DFT results

Crystal; Case; Functional; Lowest Wiberg bond index (WBI) among the Y–carboxyl O bonds; Highest WBI among the bonds from Y to the ligand's carboxyl O atoms; Smallest Y–O(water) Wiberg bond index (WBI); Highest WBI among the Y–H2O bonds
[Y(C3H2O4)2(H2O)5]- in aqueous media; "square antiprismatic, singlet, ligand bound by 3 carboxyl O; ligand, in any protonation state: malonate"; ωB97M-V/SMD//B3LYP-D4 with no outer waters; 0.39; 0.42; 0.26; 0.31